Simulation summary

* monoclinic β-Ga2O3 (C2/m) with 1.11% of the O atoms replaced by Cl (6.3×10²⁰ cm⁻³), periodic array of neutral dopants, site beside 3 Ga (1 of them tetrahedral), at the undoped r2SCAN lattice, no spin-orbit coupling: LAK on r2SCAN geometries (remark: the same calculation in HSE06 missed its lab check) E_F − E_V 4.069 eV, blue shift of the absorption edge 0.833 eV, electron conductivity effective mass 0.394 m₀, unscreened plasma frequency 1.49 eV
* P42/mnm SnO2 with [H_O] = 1.1×10²¹ cm⁻³ (2.08% of O sites), periodically doped with neutral impurities, r2SCAN cell parameters from before doping, excluding SOC: TASK on r2SCAN geometries (remark: the same calculation in HSE06 missed its lab check; the Fermi level is uncertain) E_F − E_V 3.707 eV, blue shift of the absorption edge 1.249 eV
* SnO2 (P42/mnm) with W on 4.17% of the Sn sites (1.1×10²¹ cm⁻³), periodic array of neutral dopants, at the undoped r2SCAN lattice, no spin-orbit coupling: HSE06 on r2SCAN geometries (remark: this method missed its lab check; dopant states pin the Fermi level, so the carrier count is an estimate) E_F − E_V 3.933 eV, blue shift of the absorption edge 1.262 eV, electron conductivity effective mass 0.360 m₀, unscreened plasma frequency 1.74 eV
* GaN (P63mc) with Ge on 2.08% of the Ga sites (9.2×10²⁰ cm⁻³), periodic array of neutral dopants, at the undoped r2SCAN lattice, no spin-orbit coupling: HSE06 on r2SCAN geometries (remark: this method missed its lab check) E_F − E_V 4.248 eV, blue shift of the absorption edge 1.217 eV, electron conductivity effective mass 0.399 m₀, unscreened plasma frequency 1.78 eV
* ZnO (P63mc) with Ge on 2.78% of the Zn sites (1.2×10²¹ cm⁻³), periodic array of neutral dopants, at the undoped r2SCAN lattice, no spin-orbit coupling: HSE06 on r2SCAN geometries (remark: this method missed its lab check; the Fermi level is uncertain) E_F − E_V 3.903 eV, blue shift of the absorption edge 1.613 eV
* P42/mnm SnO2 with [As_Sn] = 1.1×10²¹ cm⁻³ (4.17% of Sn sites), periodically doped with neutral impurities, r2SCAN cell parameters from before doping, excluding SOC: TASK on r2SCAN geometries (remark: the same calculation in HSE06 missed its lab check; the Fermi level is uncertain) E_F − E_V 3.321 eV, blue shift of the absorption edge 0.863 eV
* InP (space group F-43m) doped with 7.3×10²⁰ cm⁻³ Se occupying 3.7% of the P sublattice, periodic impurity array (q = 0), undoped r2SCAN+rVV10 latt. params., w/o SOC: HSE06 on r2SCAN geometries (remark: this method missed its lab check; the Fermi level is uncertain; the sampled k-points may miss some valleys) E_F − E_V 2.387 eV, blue shift of the absorption edge 1.094 eV
* In2O3 (Ia-3) with F on 2.08% of the O sites (9.5×10²⁰ cm⁻³), periodic array of neutral dopants, at the undoped r2SCAN lattice, no spin-orbit coupling: LAK on r2SCAN geometries (remark: the same calculation in HSE06 missed its lab check) E_F − E_V 3.031 eV, blue shift of the absorption edge 1.130 eV, electron conductivity effective mass 0.394 m₀, unscreened plasma frequency 1.83 eV
* As-doped 3C-SiC (F-43m, 4.5×10²⁰ cm⁻³, 0.926% of C sites substituted), periodically doped with neutral impurities, r2SCAN cell parameters from before doping, excluding SOC: r2SCAN meta-GGA (remark: the same calculation in HSE06 missed its lab check) E_F − E_V 1.955 eV, electron conductivity effective mass 0.326 m₀, unscreened plasma frequency 1.38 eV
* SiGe (space group F-43m) doped with 8.7×10²⁰ cm⁻³ P occupying 3.7% of the Ge sublattice, long-range-ordered alloy, regularly spaced neutral dopants, constrained to the pristine r2SCAN cell, no SO coupling: r2SCAN meta-GGA (remark: the same calculation in HSE06 missed its lab check; the Fermi level is uncertain) E_F − E_V 1.006 eV
* P63mc phase of ZnO incorporating 1.2×10²¹ Nb atoms per cm³ in place of 2.78% of its Zn atoms, periodic array of neutral dopants, at the undoped r2SCAN lattice, site symmetry m, no spin-orbit coupling: TASK on r2SCAN geometries (remark: the same calculation in HSE06 missed its lab check; another form is close in energy, and other methods may prefer it) E_F − E_V 3.182 eV, blue shift of the absorption edge 1.250 eV
* ZnO (P63mc) with B on 2.78% of the Zn sites (1.2×10²¹ cm⁻³), periodic array of neutral dopants, at the undoped r2SCAN lattice, no spin-orbit coupling: LAK on r2SCAN geometries (remark: the same calculation in HSE06 missed its lab check) E_F − E_V 2.573 eV, blue shift of the absorption edge 1.246 eV, electron conductivity effective mass 0.480 m₀, unscreened plasma frequency 1.84 eV
* zinc-blende SiC (3C, F-43m) with 6.25% N substitution on the C sublattice (3.0×10²¹ dopants/cm³), periodically doped with neutral impurities, r2SCAN cell parameters from before doping, excluding SOC: TASK on r2SCAN geometries (remark: the same calculation in HSE06 missed its lab check; the Fermi level is uncertain) E_F − E_V 3.001 eV
* InAs (space group F-43m) doped with 6.6×10²⁰ cm⁻³ Se occupying 3.7% of the As sublattice, periodic impurity array (q = 0), undoped r2SCAN+rVV10 latt. params., w/o SOC: r2SCAN meta-GGA (remark: the same calculation in HSE06 missed its lab check; the sampled k-points may miss some valleys) E_F − E_V 1.460 eV, blue shift of the absorption edge 1.436 eV, electron conductivity effective mass 0.242 m₀, unscreened plasma frequency 1.94 eV
* niobium-doped In2O3 (Ia-3) with [Nb_In] = 1.9×10²¹ cm⁻³ (6.25% of that sublattice), charge-neutral periodic doping, site bonded to 6 oxygen atoms, cell fixed to the undoped r2SCAN lattice, dopant site symmetry 2, no spin-orbit interaction: TASK on r2SCAN geometries (remark: the same calculation in HSE06 missed its lab check; another form is close in energy, and other methods may prefer it; the Fermi level is uncertain) E_F − E_V 4.233 eV, blue shift of the absorption edge 1.592 eV
* R3m InGaZnO4 with Al substituted for 4% of the Zn atoms (4.9×10²⁰ cm⁻³), Ga/Zn layer-ordered crystal, periodic neutral dopants, pristine r2SCAN cell, no SOC: r2SCAN meta-GGA (remark: the same calculation in HSE06 missed its lab check) E_F − E_V 2.542 eV, blue shift of the absorption edge 0.800 eV, electron conductivity effective mass 0.355 m₀, unscreened plasma frequency 1.38 eV
* P63mc phase of ZnO incorporating 2.6×10²¹ B atoms per cm³ in place of 6.25% of its Zn atoms, periodically doped with neutral impurities, r2SCAN cell parameters from before doping, excluding SOC: HSE06 on r2SCAN geometries (remark: this method missed its lab check; the Fermi level is uncertain) E_F − E_V 3.705 eV, blue shift of the absorption edge 1.429 eV
* GaAs (space group F-43m) doped with 8.1×10²⁰ cm⁻³ Se occupying 3.7% of the As sublattice, periodically doped with neutral impurities, r2SCAN cell parameters from before doping, excluding SOC: r2SCAN meta-GGA (remark: the same calculation in HSE06 missed its lab check; the Fermi level is uncertain; the sampled k-points may miss some valleys) E_F − E_V 1.712 eV, blue shift of the absorption edge 0.829 eV
* monoclinic β polymorph of Ga2O3 (C2/m) with Ga-site Ta doping (site fraction 4.17%, dopant density 1.6×10²¹/cm³), r2SCAN cell dimensions of the dopant-free crystal, periodic neutral dopants on 6-coordinate sites with O ligands, spin-orbit effects excluded: TASK on r2SCAN geometries (remark: the same calculation in HSE06 missed its lab check; the band is ill-defined, so it's taken as rigid; dopant states pin the Fermi level, so the carrier count is an estimate) E_F − E_V 5.273 eV, blue shift of the absorption edge 1.228 eV
* zinc-blende SiC (3C, F-43m) with 3.7% N substitution on the C sublattice (1.8×10²¹ dopants/cm³), periodically doped with neutral impurities, r2SCAN cell parameters from before doping, excluding SOC: HSE06 on r2SCAN geometries (remark: this method missed its lab check) E_F − E_V 2.887 eV, electron conductivity effective mass 0.368 m₀, unscreened plasma frequency 2.59 eV
* In2O3 (Ia-3) with F on 4.17% of the O sites (1.9×10²¹ cm⁻³), periodic array of neutral dopants, at the undoped r2SCAN lattice, no spin-orbit coupling: TASK on r2SCAN geometries (remark: the same calculation in HSE06 missed its lab check) E_F − E_V 4.128 eV, blue shift of the absorption edge 1.492 eV, electron conductivity effective mass 0.461 m₀, unscreened plasma frequency 2.39 eV
* InGaZnO4 (space group R3m) doped with 1.4×10²¹ cm⁻³ W on 11.1% of the Ga sites, periodically doped crystal, Ga and Zn segregated by layer, neutral dopants in a C_s configuration, cell held at the pristine r2SCAN size and shape, no spin-orbit interaction: LAK on r2SCAN geometries (remark: the same calculation in HSE06 missed its lab check; another form is close in energy, and other methods may prefer it) E_F − E_V 3.331 eV, blue shift of the absorption edge 1.352 eV, electron conductivity effective mass 0.485 m₀, unscreened plasma frequency 1.97 eV
* 3C-SiC (F-43m) with P on 3.12% of the C sites (1.5×10²¹ cm⁻³), periodic array of neutral dopants, at the undoped r2SCAN lattice, no spin-orbit coupling: HSE06 on r2SCAN geometries (remark: this method missed its lab check) E_F − E_V 2.709 eV, electron conductivity effective mass 0.355 m₀, unscreened plasma frequency 2.42 eV
* InGaZnO4 (space group R3m) doped with 1.4×10²¹ cm⁻³ Si on 11.1% of the Zn sites, Ga/Zn layer-ordered crystal, periodic neutral dopants, pristine r2SCAN cell, no SOC: HSE06 on r2SCAN geometries (remark: this method missed its lab check) E_F − E_V 4.762 eV, blue shift of the absorption edge 1.774 eV, electron conductivity effective mass 0.606 m₀, unscreened plasma frequency 2.49 eV